DFT results

[AM05] Ga2AlSbAs2 (C222): computed energy gap = 0.0 eV
[PBEsol+D3(BJ)] Rb₃CsTeHI (Imm2): volume per atom = 38 Å³/atom